Calculated properties

We ran r2SCAN meta-GGA on Y₃Ru₄Ga₄ (space group I4̄3m, #217) and found that its plasma energy is 2.47 eV, its root-mean-square Fermi velocity is 2.58 ×10⁵ m/s and its ρ_0λ product is 21.7 ×10⁻¹⁶ Ω m². We ran r2SCAN+rVV10 on germanium arsenide (space group R3m, #160) and found that its plasma energy is 0.50 eV, its root-mean-square Fermi velocity is 3.17 ×10⁵ m/s, its ρ_0λ product is 674 ×10⁻¹⁶ Ω m², its minimum plasma frequency is 0.40 eV, its largest principal value of ω_p is 0.65 eV and its resistivity × MFP along the best axis is 434 ×10⁻¹⁶ Ω m².